Calculated properties

Calculations on a neutral rhodium antisite on the lanthanum site in orthorhombic B₄Co₂La₂Rh₃ in Fmmm (33-atom simulation cell) with MVS yield a density of states within about 0.4 eV of the Fermi level of 0.354 states/eV per atom.